DFT results

- Sn2GeGa5 (P3m1): DFT-PBEsol a-axis length 4.114 Å, c-axis lattice parameter 13.08 Å
- SrCuO2 (Cmcm), Ba substituting for Sr, 1 in 8: DFT-PBEsol a-axis length 3.623 Å, b-axis length 16.04 Å, c-axis lattice parameter 3.932 Å, ⟨d⟩ from the doped site to its 7 NNs 2.692 Å, volume change per atom 1.857 %
- AlBP2 (Pm): DFT-PBE a-axis length 6.204 Å, b-axis length 3.525 Å, c-axis lattice parameter 8.840 Å
- Fe2GeSi (P-6m2), Ga substitutional on Si (site 1 of 3), 1 in every 9 substituted: DFT-PBEsol a-axis length 4.867 Å, c-axis lattice parameter 7.746 Å, ⟨d⟩ from the doped site to its 6 NNs 2.428 Å, volume change per atom 0.779 %